First-principles data

Q: What does r2SCAN meta-GGA give for the point defect Ca_Hf in monoclinic HfO2 (net spin 0 μB at charge 0 and 1 μB at charge -1, in a metastable form at charge -1) (remark: one charge is never the lowest (negative U); the carrier changes its orbital on the way; one vibration describes it poorly; from an extrapolated curve; such barriers missed their lab check, and real ones can be far lower)?
A: The electron capture barrier E_b (classical, CCD, initial charge state q = 0) is 0.00 eV and the nonradiative electron capture barrier in the Marcus approximation, charge state 0 before capture is 0.00 eV.